Simulation summary

Ni2CoSb (space group P4/mmm), neutral Sb-site vacancy, 32-atom cell, from the pure elements / PET-OMat-S (machine-learned potential) / defect formation energy: 2.7 eV